Simulation summary

formula  symmetry  system  functional  remark  result
CaMg₅Se₆  No. 12  +0.8% (100) biaxial strain  PET-MAD-S 1.6 (machine-learned potential)  -  energy relative to the unstrained cell 1.064 meV/atom; mean in-plane stress, positive in tension 1.001 GPa
TaW₂Mo₈  No. 12  -  EAM (force field)  without LO-TO splitting  highest zone-center phonon 261 cm⁻¹
ordered La₃In₀.₅Ga₀.₅  No. 187  -  MS2  -  density of states within about 0.2 eV of the Fermi level 1.206 states/eV per atom
SrPbZrVO₆  No. 216  -  PET-OMat-S (machine-learned potential)  -  lowest optical phonon at the zone centre (negative if imaginary) -120.0 cm⁻¹
KIrSe2  R-3m  -  GW (G₀W₀@HSE06)  -  calculated smallest direct gap 2.221 eV
MoRuIrO₆  No. 156  -1.2% (0001) biaxial strain  HSE  -  density of states within about 0.2 eV of the Fermi level 0.155 states/eV per atom; spin polarisation near the Fermi level 9.29 %; largest spin moment on one atom 1.770 μB
HCl (hydrogen chloride)  No. 221  at a pressure of 1.5 GPa  RPA@r2SCAN  -  enthalpy relative to the Pnma structure 1877 meV/atom
LaSc₂Si₄  No. 71  -  GGA-PBEsol  -  volume 19.1 Å³ per atom
CrSbBi  No. 12  -  r2SCAN+rVV10  -  density of states within about 0.2 eV of the Fermi level 0.610 states/eV per atom
Zr2Ni2Cu  C2/c  -  EAM (force field)  -  bulk modulus 133 GPa
TaRh  No. 65  -  LDA  -  mean Fermi velocity 4.286 10⁵ m/s
LaRuAl  No. 12  -  GGA-PBEsol  -  bulk modulus 78 GPa